Calculated properties

When a surface Co atom (bonded to 9 Co, and to 2 C and Mo of the adsorbate; 0.1 Å above the adsorbate-free surface's top heavy atom) beside reacted Mo(CO)6 (split into C5MoO5 (on Co) and CO (on Co)) on pristine Co(0001) (coverage 1.19 per nm²) is calculated with r2SCAN+rVV10 (remark: other products may be lower), the smallest bond length d(Co–Co) is 2.44 Å, the Co-Co bond length (max) is 2.61 Å, the length of the shortest cobalt–carbon bond to the adsorbate is 2.04 Å, the longest surface–adsorbate Co–C bond is 2.11 Å and the d(Co–Mo_ads) is 2.60 Å.